Computed values

At the r2SCAN level, the neutral point defect W_Hf in Hf2WIrO8 (hafnium tungsten iridium oxide) in #65 (24-atom simulation cell) (remark: doubtful) shows a net spin magnetization integrated over the cell of 2 μ_B and a highest spin magnetic moment among all atomic sites of 0.911 μ_B. At the PBEsol level, vanadium at the Ti position (3-fold site) in intermetallic Ti2CoAl in #8 (1 in every 18 substituted) (remark: doubtful) shows a net spin magnetization integrated over the cell of 0.000 μ_B and a highest spin magnetic moment among all atomic sites of 0.000 μ_B. According to Hartree-Fock, the point defect Ni_Si in ZnAg2SiO4 in #7 (1 in every 4 substituted) has a net spin magnetization integrated over the cell of 4 μ_B and a highest spin magnetic moment among all atomic sites of 2.517 μ_B. At the optB88-vdW level, Sc substituting for Ba in scheelite-type BaWO4 in I41/a (1 in 8) shows a net spin magnetization integrated over the cell of 1 μ_B and a highest spin magnetic moment among all atomic sites of 0.367 μ_B. According to PBEsol, the neutral point defect V_Zn in La2NiZnO6 (lanthanum nickel zinc oxide) in #12 (40-atom simulation cell) has a net spin magnetization integrated over the cell of 2 μ_B and a highest spin magnetic moment among all atomic sites of 0.140 μ_B. At the r2SCAN+rVV10 level, the neutral point defect V_Ca in NaCaCoH6 (sodium calcium cobalt hydride) in #216 (36-atom simulation cell) shows a net spin magnetization integrated over the cell of 2 μ_B and a highest spin magnetic moment among all atomic sites of 0.576 μ_B. At the PBEsol level, the point defect Sn_Ta in double perovskite TaAlSr2O6 in #225 (1 in every 4 substituted) (remark: doubtful) shows a net spin magnetization integrated over the cell of 0.289 μ_B and a highest spin magnetic moment among all atomic sites of 0.025 μ_B. According to PBEsol, the neutral point defect V_Mg in intermetallic RbMgBi in #129 (24-atom simulation cell) (remark: doubtful) has a net spin magnetization integrated over the cell of 0.222 μ_B and a highest spin magnetic moment among all atomic sites of 0.029 μ_B. At the PBEsol level, Cd substituting for Na in NaHF2 in R-3m (1 in 8) shows a net spin magnetization integrated over the cell of 1 μ_B and a highest spin magnetic moment among all atomic sites of 0.267 μ_B. At the PBEsol level, the neutral point defect Li_i in inverse spinel Al2NiO4 in #74 (28-atom simulation cell) shows a net spin magnetization integrated over the cell of 6.997 μ_B and a highest spin magnetic moment among all atomic sites of 1.526 μ_B. At the r2SCAN level, a neutral Li vacancy in LiYW2O8 in P2/c (48-atom cell) shows a net spin magnetization integrated over the cell of 1 μ_B and a highest spin magnetic moment among all atomic sites of 0.244 μ_B. According to r2SCAN, the neutral point defect V_Al (4-fold site) in MgZnAl4O8 (magnesium zinc aluminum oxide) in #160 (56-atom simulation cell) has a net spin magnetization integrated over the cell of 2.998 μ_B and a highest spin magnetic moment among all atomic sites of 0.253 μ_B. According to r2SCAN, the neutral point defect V_Bi in BiAlF6 (bismuth aluminum fluoride) in #148 (32-atom simulation cell) has a net spin magnetization integrated over the cell of 3 μ_B and a highest spin magnetic moment among all atomic sites of 0.152 μ_B. At the r2SCAN+rVV10 level, the point defect Mn_Ca in CaO (calcium oxide) (1 in every 16 substituted) shows a net spin magnetization integrated over the cell of 5 μ_B and a highest spin magnetic moment among all atomic sites of 4.467 μ_B. According to N12, Ta substituting for Ti in TiV2MoO6 in R3 (1 in 4) (remark: doubtful) has a net spin magnetization integrated over the cell of 8.999 μ_B and a highest spin magnetic moment among all atomic sites of 1.566 μ_B. At the r2SCAN level, the neutral point defect V_Se in Rb2Mn3Se4 (rubidium manganese selenide) in #72 (36-atom simulation cell) (remark: not the ground state) shows a net spin magnetization integrated over the cell of 60 μ_B and a highest spin magnetic moment among all atomic sites of 4.554 μ_B. According to r2SCAN, Mn substituting for Pt in PtN2 in Pa-3 (6.25% Mn) has a net spin magnetization integrated over the cell of 3 μ_B and a highest spin magnetic moment among all atomic sites of 3.049 μ_B. At the TM level, the point defect Mn_Fe in monoclinic FeNa3F6 (1 in every 4 substituted) shows a net spin magnetization integrated over the cell of 19 μ_B and a highest spin magnetic moment among all atomic sites of 4.188 μ_B. According to r2SCAN, a neutral H interstitial in Zn2CdTe3 in Cmc21 (36-atom cell) has a net spin magnetization integrated over the cell of 1 μ_B and a highest spin magnetic moment among all atomic sites of 0.112 μ_B. According to r2SCAN+rVV10, the point defect As_S (next to 1 Mn and 2 Ni) in a sheet of MnNiS4 (manganese nickel sulfide) (1 in every 24 substituted) (remark: doubtful: the moment doesn't fit the electron count, so bands are partly filled on this k-mesh) has a net spin magnetization integrated over the cell of 17.22 μ_B and a highest spin magnetic moment among all atomic sites of 3.090 μ_B. According to LDA, the point defect Cr_Sn in L12 SnPd3 (1 in every 8 substituted) (remark: doubtful: the moment doesn't fit the electron count, so bands are partly filled on this k-mesh) has a net spin magnetization integrated over the cell of 3.366 μ_B and a highest spin magnetic moment among all atomic sites of 3.003 μ_B. According to r2SCAN, the neutral point defect V_O (site 3 of 6) in NiNa4TeO6 in #2 (48-atom simulation cell) has a net spin magnetization integrated over the cell of 8 μ_B and a highest spin magnetic moment among all atomic sites of 1.666 μ_B. According to r2SCAN, the point defect Cl_O (next to 1 Pd) in Sr2PdO4 (strontium palladium oxide) in #55 (1 in every 16 substituted) has a net spin magnetization integrated over the cell of 0.998 μ_B and a highest spin magnetic moment among all atomic sites of 0.497 μ_B. According to TASK, a neutral H vacancy (site 3 of 3) in SrMg2H6 in P4/mmm (72-atom cell) has a net spin magnetization integrated over the cell of 0.999 μ_B and a highest spin magnetic moment among all atomic sites of 0.036 μ_B. According to r2SCAN, Sn substituting for As (site 2 of 2) in In4As3Sb in P-4m2 (1 in 12) (remark: doubtful) has a net spin magnetization integrated over the cell of 0.500 μ_B and a highest spin magnetic moment among all atomic sites of 0.098 μ_B. At the WC level, the point defect Zr_Cu in chalcopyrite GaCuS2 (1 in every 8 substituted) (remark: doubtful: the moment doesn't fit the electron count, so bands are partly filled on this k-mesh) shows a net spin magnetization integrated over the cell of 1.669 μ_B and a highest spin magnetic moment among all atomic sites of 0.631 μ_B. At the HLE17 level, the point defect Na_Mg in MgVO2 (magnesium vanadium oxide) in #141 (1 in every 8 substituted) (remark: doubtful: the moment doesn't fit the electron count, so bands are partly filled on this k-mesh) shows a net spin magnetization integrated over the cell of 9.374 μ_B and a highest spin magnetic moment among all atomic sites of 2.697 μ_B. At the r2SCAN+D3(BJ)-ATM level, the point defect P_Mg in zinc-blende MgTe (1 in every 16 substituted) shows a net spin magnetization integrated over the cell of 1 μ_B and a highest spin magnetic moment among all atomic sites of 0.482 μ_B. At the rMS-RPBEl level, Br substituting for S (site 2 of 3) in Li3PS4 in Pmn21 (1 in 16) shows a net spin magnetization integrated over the cell of 1 μ_B and a highest spin magnetic moment among all atomic sites of 0.277 μ_B. According to PBEsol, the point defect Bi_S (site 2 of 3) in CuLa3GeS7 in #173 (1 in every 14 substituted) (remark: doubtful) has a net spin magnetization integrated over the cell of 0.498 μ_B and a highest spin magnetic moment among all atomic sites of 0.098 μ_B. According to r2SCAN, the point defect Al_Ni in Sr3NiIrO6 (strontium nickel iridium oxide) in #167 (1 in every 4 substituted) has a net spin magnetization integrated over the cell of 8.938 μ_B and a highest spin magnetic moment among all atomic sites of 1.654 μ_B. According to r2SCAN, As substituting for Se (site 2 of 9) in a sheet of HfSn4SSe9 (1 in 18) (remark: doubtful) has a net spin magnetization integrated over the cell of 0.333 μ_B and a highest spin magnetic moment among all atomic sites of 0.126 μ_B.